Computed values

Compound	Symmetry	Theory	Remark	Result
Ca6Ag5Bi	Immm, #71	r2SCAN meta-GGA	metallic, and in good metals electrons carry most of the heat	ratio of bulk to shear moduli (K/G) 1.94; compressional wave velocity 3.60 km s⁻¹; shear wave velocity 1.99 km s⁻¹; average elastic wave velocity vm 2.22 km s⁻¹; θ_Debye 223 K; κph,min 0.48 W/m-K
Ba2GaTeSe5	Cmc21, #36	r2SCAN+rVV10	-	Fermi-level DOS including spin-orbit effects 0.07 per eV per atom
FeB2O4	P-1, #2	HSE06 hybrid DFT	-	largest absolute integrated magnetization in any Fe atomic sphere 3.49 μ_B
CrF3·2H2O	P21/c, #14	r2SCAN+U+rVV10	-	n-type DOS effective mass 7.9 m_e; effective density of states at the conduction band edge at 300 K 5.5e+20 cm^-3; gap to the next-higher conduction band in the same spin channel 0.01 eV; hole effective mass 33 m_e; density of states effective mass of holes 16 m_e; hole effective density of states (Nv) at 300 K 1.6e+21 cm^-3
ZrBr	R-3m	r2SCAN+rVV10	-	crystal density 5.66 g/cc
EuNi2Cu3	P6/mmm	r2SCAN meta-GGA	-	R(450 nm) 56 %; R(550 nm) 53 %; R(633 nm) 60 %; R(650 nm) 61 %
Sr2IrZn2	C2/m	r2SCAN meta-GGA	-	atomic volume 26.2 A^3/atom
Sc3NiPd2	P4/mmm, #123	r2SCAN meta-GGA	-	worst-axis resistivity scaling figure of merit ρ0 × λ 8.82 ×10⁻¹⁶ Ω m²